According to DD-r²SCANH with spin-orbit coupling, BeMoO4 [I-4] has an excess of the least direct gap over the band gap by DD-r2SCANH of 0.18 eV. According to r²SCAN, against HSE06's band edges, H_i in ordered CuSiAsSe0.25S0.75 [R3m, rhombohedral] has a defect's donor level, below the conduction-band bottom of 0.54 eV, a defect's deepest level, from the nearer band edge of 0.31 eV, a defect's acceptor level, above the valence-band top of 0.31 eV and a formation energy of interstitial H⁺ at the valence-band top of 1.54 eV. At the B3LYP level, Ba15SrThSn15O48 [P1, triclinic] shows a net moment of 0.0 μB/atom. At the HSE06 level, ordered InSe0.5S0.5 [R3m, rhombohedral] shows a calculated least direct gap of 1.37 eV and a calculated band gap with spin-orbit coupling of 1.36 eV. At the r²SCAN level, Hf11N12 [R-3m, rhombohedral] shows a volume of 12 Å³/atom. According to r²SCAN, ScIrO4 [P2_1/c, monoclinic] has a shear modulus of 74 GPa and a Young's modulus of 196 GPa. According to r²SCAN, Pt2Sc2O7 [Imma] has a net moment of 0.0 μB/atom. According to r²SCAN+rVV10, HfPtSn [F-43m] has a density of 12.93 g/cm³, an energy above competing phases of -221 meV/atom and a cohesive energy of 6.51 eV/atom. According to r²SCAN+rVV10, the (120) face of orthorhombic lithium selenogallate has a surface energy of 0.5 J/m2. At the r²SCAN level, Ti2Co2AlSi [P21/m] shows a largest atomic moment of 0.86 μB, a magnetisation of 0.02 T and a size of the spin polarisation at Fermi level of 7 %. At the r²SCAN+rVV10 level, wurtzite cadmium(II) telluride shows an energy of formation of -0.5 eV/atom. In the lab, CdTe (F-43m) shows a formation enthalpy of -92.47 kJ/mol. At the the study of adsorption in the RPA (on RPBE's orbitals and structures) level, the (100) face of PtGaSi [P4/nmm, tetragonal] (sites: 2) shows an energy of H on one atom less that at its best other site, in the RPA of -0.46 eV and an energy of CO on one atom less that at its best other site, in the RPA of -0.22 eV.